DFT results

| Formula | System | Method | Remark | Adhesion energy against the free cluster frozen in this shape (positive if bound) [eV] |
|---|---|---|---|---|
| molybdenum cluster (n = 2) on a bare GaAs(110) substrate | lowest form found, including any reaction with the surface | r²SCAN+rVV10 | an atom lies within the surface; it reacts with the surface, and a lower structure may well be missing | 5.22 |